Calculated properties

compound  space group  theory  remark  ΔEf [eV atom⁻¹]  experiment
MnB2  Pmmn  optPBE-vdW  -  -0.3  MnB2 (P6/mmm): formation enthalpy = -94.14 kJ/mol (298 K)
Ti2GeSiO8  I-4  WC  doubtful: it includes the strain energy of another functional's geometry  -2.6  -
Sc4AuCu2Ga  R-3m  HSE  -  -0.6  -
Ga₂PdPtZr₂  P6̄m2  SevenNet-l3i5 (machine-learned potential)  -  -0.8  -
Y₂AsP  P4/mmm  r²SCAN  -  -1.9  -
GaAuY  C2/m  SevenNet-0 (machine-learned potential)  -  -0.8  -
CrIrTlO₆  P312  r²SCAN  doubtful  -1.2  -
Pb₂NiCoZr₂  P4̄m2  WC  -  -0.3  -
Ni₆PdFe₅  Cmmm  r²SCAN  doubtful: it includes the strain energy of another functional's geometry  -0.1  -
CoNi2Cu2Al5  P4mm  MS1  -  -0.5  -
HgAt2  I-42d  r²SCAN+rVV10  doubtful: it includes the strain energy of another functional's geometry  -0.4  -
TiHfTe₄  P1̄  r²SCAN  doubtful: it includes the strain energy of another functional's geometry  -0.9  -